With r2SCAN ΔSCF on r2SCAN+rVV10 geometries, we obtain for an O atom (bonded to Ru) of intact adsorbed RuO4 on (2×2)-O_hcp/Ru(0001) at θ_O = 0.25 (surface coverage 0.99 nm⁻²) (remark: its lab check passed, but had no case like this; partly dissociated, with a bond stretched by over 18%; at best metastable, as a reacted form is lower) an O 1s core-level binding energy (CLBE, Fermi-level reference, aligned to one measured peak) of 529.64 eV.
With PBEsol ΔSCF on r2SCAN+rVV10 geometries, we obtain for a surface O atom (bonded to Si, and to Hf of the adsorbate; 0.5 Å below the adsorbate-free surface's top heavy atom; one of 2 alike) beside the adsorbed product of the step O-H* + O-HfCl3* → (O)2HfCl2* + HCl (earlier: HfCl4 binds at O-H and loses Cl as HCl) on amorphous SiO2 bearing 4.1 OH groups per square nanometer (surface coverage 0.69 nm⁻²) (remark: its lab check passed, but had no case like this; one small patch, and a learned potential made the glass; the surface is metastable, as it has a lower form; the product may have lower forms) an O 1s binding energy (referenced to the vacuum level of the adsorbate-free surface, calibrated to one measured line) of 537.61 eV and an oxygen 1s core-electron binding energy shift (ΔCEBE) from the same level in the substrate of -0.55 eV.
With HSE06 ΔSCF on r2SCAN+rVV10 geometries, we obtain for a surface O atom (bonded to H and 2 Al; donating an H bond to O; 0.2 Å below the adsorbate-free surface's top heavy atom) beside reacted H2O (split into OH (on Al) and H (on O)) on clean a-Al2O3 slab (surface coverage 0.90 nm⁻²) (remark: one small patch, and a learned potential made the glass; other products may be lower) an O 1s binding energy (referenced to the vacuum level of the adsorbate-free surface, calibrated to one measured line) of 537.75 eV and an oxygen 1s core-electron binding energy shift (ΔCEBE) from the same level in the substrate of 0.93 eV.
Calculations on a surface O atom (bonded to 3 Hf, and to Ru of the adsorbate; 1.3 Å below the adsorbate-free surface's top heavy atom) beside intact adsorbed RuO4 on hydroxyl-covered monoclinic HfO2(-111) with OH densities of 2.3 nm⁻² (terminal) and 2.3 nm⁻² (bridging) (surface coverage 0.76 nm⁻²) with r2SCAN ΔSCF on r2SCAN+rVV10 geometries (remark: its lab check passed, but had no case like this) yield an O 1s binding energy (referenced to the vacuum level of the adsorbate-free surface, calibrated to one measured line) of 535.11 eV, an oxygen 1s core-electron binding energy shift (ΔCEBE) from the same level in the substrate of -0.09 eV, an initial-state part of BE(O 1s) − BE(substrate O 1s) of 0.33 eV and an O 1s core-level shift from the substrate line (final-state part only) of -0.42 eV.
With HSE06 ΔSCF on r2SCAN+rVV10 geometries, we obtain for a surface O atom (bonded to Zn and 2 In, and to Mg of the adsorbate; 1.8 Å below the adsorbate-free surface's top heavy atom) beside reacted MgCp2 (split into C5H5Mg (on O and Zn) and C5H5 (on In)) on clean a-InGaZnO4 slab (surface coverage 0.86 nm⁻²) (remark: its lab check passed, but had no case like this; one small patch, and a learned potential made the glass; other products may be lower) an O 1s binding energy (referenced to the vacuum level of the adsorbate-free surface, calibrated to one measured line) of 535.81 eV and an oxygen 1s core-electron binding energy shift (ΔCEBE) from the same level in the substrate of -0.23 eV.
With PBEsol ΔSCF on r2SCAN+rVV10 geometries, we obtain for an O atom (bonded to C and Al, and to Ti of the surface) of intact adsorbed AlMe2(OiPr) on bare TiN(100) (coverage 0.86 per nm²) (remark: its lab check passed, but had no case like this; the hole is probably overscreened in this small cell) an O 1s core-level binding energy (CLBE, Fermi-level reference, aligned to one measured peak) of 532.42 eV.
With RPBE ΔSCF on r2SCAN+rVV10 geometries, we obtain for an O atom (in OH; bonded to H, and to 3 Mo of the surface; one of 2 alike) of reacted H2O2 (split into 2 × OH (on Mo)) on adsorbate-free Mo(110) (surface coverage 0.89 nm⁻²) (remark: other products may be lower) an O 1s core-level binding energy (CLBE, Fermi-level reference, aligned to one measured peak) of 532.35 eV.